DFT results

monoclinic Co₂Ni₅Pt₂ [C2/m, #12] / r2SCAN+SOC / Co orbital magnetic moment (spin quantization axis along [201]): 0.069 μ_B / Pt orbital magnetic moment (spin quantization axis along [201]): 0.083 μ_B / orbital moment μ_L of Pt for b-axis magnetisation: 0.094 μ_B
KCrGeS3 [P21/m] / r2SCAN+SOC / Cr orbital magnetic moment (spin quantization axis along [1 0 0.99]): -0.017 μ_B / orbital moment μ_L of Cr for b-axis magnetisation: -0.017 μ_B
tetragonal Ag₂MnAsSe₄ [I4̄, #82] / r2SCAN+SOC / Mn orbital moment for magnetization along the c axis: 0.020 μ_B / Se orbital moment for magnetization along the c axis: 0.010 μ_B / manganese orbital moment m_orb for S ∥ a: 0.016 μ_B / selenium orbital moment m_orb for S ∥ a: 0.010 μ_B
TlTcBr6 [C2/m] / r2SCAN+SOC / orbital moment μ_L of Tc for b-axis magnetisation: 0.027 μ_B / Tc orbital magnetic moment (spin quantization axis along [101]): 0.034 μ_B
tetragonal Hf₂MoCo [P4/mmm, #123] / r2SCAN+SOC / Hf orbital moment for magnetization along the c axis: -0.010 μ_B / hafnium orbital moment m_orb for S ∥ a: -0.013 μ_B
orthorhombic TaCrP [Pnma, #62] / r2SCAN+SOC / orbital moment μ_L of Cr for b-axis magnetisation: 0.038 μ_B / chromium orbital moment m_orb for S ∥ a: 0.035 μ_B